First-principles data

Calculations on neutral Vac_C (site 2 of 5) in ordered Sn0.2Si0.8C (#160) (periodic cell with 40 atoms) with DFT-PBEsol (remark: doubtful: the moment doesn't fit the electron count, so bands are partly filled on this k-mesh) yield a calculated widest gap near the Fermi level of 0.558 eV and a calculated gap between filled and empty levels of 0.000 eV.

With DFT (LDA), we obtain for InGaCdO4 (#160) a calculated widest gap near the Fermi level of 0.592 eV and a calculated gap between filled and empty levels of 0.592 eV.

With DFT-PBEsol, we obtain for Sb substituting for Si in GeSiO4 (Cmmm) (under +1% of biaxial strain in the (001) plane ({001} on the underlying tetragonal axes), 1 in 4) a calculated widest gap near the Fermi level of 1.697 eV and a calculated gap between filled and empty levels of 0.000 eV.

With DFT-PBEsol, we obtain for ordered Sn0.2Si0.8 (#8) a calculated widest gap near the Fermi level of 0.272 eV and a calculated gap between filled and empty levels of 0.272 eV.